{"compound": "SnCdTl2S4", "space_group": "No. 125", "method": "HSE06", "calculated lowest direct bandgap [eV]": 1.47}
{"compound": "Mn4AsCl5", "space_group": "No. 25", "method": "r²SCAN+U+rVV10", "calculated lowest direct bandgap [eV]": 0.89}